Simulation summary

* MgCd5S2Se4 (space group R3), As substituting for Se (next to 3 Cd and 1 Mg), 1 in 8: PET-OMat-S (machine-learned potential) substitutional energy 2.00 eV
* tetragonal YFePdSi2 (space group I-4m2): HISS average DOS within approximately ±0.2 eV of the Fermi level 0.220 states/eV per atom